Calculated properties

[revTPSS] baddeleyite-type titanium dioxide, keeping the VO₂ lattice: calculated bandgap = 2.21 eV; vs lab value: unstrained TiO2 (phase not stated): band gap = 3.12 eV (300 K)
[DFT-r2SCAN] Sn4GeSiC2 [Pm]: calculated bandgap = 0.00 eV
[DFT-HSE06] Mg₃Hg₄Se₇ [R3m], R3m chemical order, 43% hetero-pairs: calculated bandgap = 0.76 eV
[DFT-HSE06] Sc3HfN4 [Cmmm]: calculated bandgap = 0.00 eV
[PBEsol+SOC] rock-salt rubidium fluoride [Fm3̄m]: calculated bandgap = 5.62 eV; vs lab value: band gap = 10.5 eV (rocksalt, 80 K, direct, Γ15(3/2)-Γ1 interband threshold, optical absorption)
[DFT-r2SCAN] Pd3Co2 [Cmmm], spins parallel: calculated bandgap = 0.00 eV
[GW (G₀W₀@PBE)] Ca₃Ga₂O₆ [I4/mmm], under uniaxial strain of -2% in the [100] direction: calculated bandgap = 3.13 eV
[DFT-HSE06] ZnGeTe₂ [P4/mmm]: calculated bandgap = 0.00 eV